We ran RPBE at r2SCAN's lattice on a nitrogen-on-oxygen antisite in orthorhombic disilicon dinitride oxide [Cmc21] (charge state 0, Cs symmetry) and found that its average N–Si bond length over 2 bonds to the defect N is 1.690 Å.